Compound; Space group; System; Theory; Remark; Electron affinity [eV]; measured
Bi2Sb2SeSTe4; -; neutral Te vacancy (site 4 of 4) in a sheet, 20-atom cell; PBE0@PBE; doubtful; 4.7; -
Cd3S2Se; P3m1; (11-20) surface, 8.5 Å film; DFT-PBE; -; 4.4; -
cubic ZrOSe; P2₁3; (0 0 1) facet, 11.6 Å thin film; DFT (LDA); -; 3.4; -
monoclinic GeSi₂N₄; P2₁/m; (0 1 0) facet, 7.5 Å thin film; DFT (LDA); -; 5.2; -
wurtzite aluminum nitride; P6₃mc; (112̄0) facet, 7.8 Å thin film; PBE+D3; -; 2.8; AlN (wurtzite, P63mc): electron affinity 1.9 eV (298 K)
3R-ZrCl2; R3m; sheet, 2 layers; PBE+D3(BJ); -; 3.1; -
GeH; -; sheet; DFT-HSE06; -; 3.2; -
trigonal AlGaBAs₃; P3m1; (112̄0) facet, 3.8 Å thin film; HSE06@PBE; -; 3.6; -
WMoTe4; Cm; sheet, 3 layers; AM05; doubtful; 3.9; -
In2SbAs; P-4m2; (100) surface, 6.8 Å film; DFT-PBE; -; 4.3; -
orthorhombic lanthanum scandate; Pnma; (0 0 1) facet, 8.5 Å thin film; r2SCAN+D3(BJ)-ATM; -; 1.9; -
trigonal TiSiC₂; P3m1; (112̄0) facet, 9.7 Å thin film; DFT (LDA); -; 3.6; -
thortveitite (scandium disilicate); C2/m; (1 1 0) facet, 15.4 Å thin film; DFT-PBE; -; 3.2; -
ZrHf₂S₄Te₂; -; neutral Hf-site vacancy in a sheet, 36-site supercell; DFT-PBE; -; 5.6; -
cinnabar-type mercury selenide; -; (101̄0) facet, 6.1 Å thin film; DFT-PBEsol; -; 4.6; -
rhombohedral Al₅PAs₄; R3m; (112̄0) facet, 8.0 Å thin film; PBE+D3; -; 4.1; -
molybdenum diselenide (MoSe₂); -; 2D sheet; DFT-r2SCAN; -; 4.0; -
monoclinic GeSiO₄; P2₁/c; (0 1 0) facet, 6.5 Å thin film; PBE+D3(BJ); -; 5.6; -
monoclinic Sn₂ZrS₆; C2/m; 2D sheet, 2L; HSE06@PBE; -; 5.4; -
rhombohedral cesium oxide (Cs₂O); R3̄m; (112̄0) facet, 8.5 Å thin film; DFT-PBE; -; 1.4; Cs2O (R-3m): electron affinity 0.6 eV (n-type)
orthorhombic AlGaInP₃; Imm2; (0 1 0) facet, 6.0 Å thin film; DFT-PBEsol; -; 4.9; -
marcasite-type osmium diphosphide; -; (0 1 0) facet, 17.7 Å thin film; DFT-HSE06; -; 4.7; -
orthorhombic Al₂ScLaO₆; Imm2; (1 0 0) facet, 10.6 Å thin film; DFT (LDA); doubtful: the cells may differ in a second way, such as a distortion that only some of them made, so their differences needn't come from the stated change; 2.5; -
tetragonal tin tungstate (SnWO₄); I4₁md; (1 1 0) facet, 4.8 Å thin film; DFT-r2SCAN; -; 2.7; -
orthorhombic GaIn₂As₂Sb; Imm2; (1 0 0) facet, 8.6 Å thin film; DFT (LDA); -; 4.2; -
orthorhombic SnSiO₄; Cmmm; (0 1 0) facet, 12.9 Å thin film; DFT-PBEsol; -; 5.8; -
β-lead(II) oxide; Pbcm; 2D sheet, 2L; PBE+D3(BJ); -; 2.3; -
trigonal MoSnSrO₆; P312; (112̄0) facet, 8.0 Å thin film; DFT-PBE; -; 5.5; -
rhombohedral AlScN₂; R3̄m; (112̄0) facet, 6.1 Å thin film; SCAN; -; 2.5; -
sinoite (disilicon dinitride oxide); -; (1 1 0) facet, 18.7 Å thin film; DFT (LDA); -; 3.2; -
monoclinic Ge₄Si; C2/m; (1 0 0) facet, slab thickness 17.1 Å, H-passivated; HSE06@PBE; -; 3.4; -
zinc-blende gallium antimonide; -; (1 1 0) facet, 17.3 Å thin film; DFT-PBEsol; -; 4.1; electron affinity 4.06 eV (single crystal, (110) face, photoelectric threshold minus gap)